formula & system & functional & remark & minimum Ar–F interatomic distance in charge state +1 [Å] \\
\hline
orthorhombic yttrium trifluoride & $\mathrm{Ar_{i}}$ defect & DD-RSH-CAM & the guest may have taken a host atom's site; this charge state isn't settled & 2.58 \\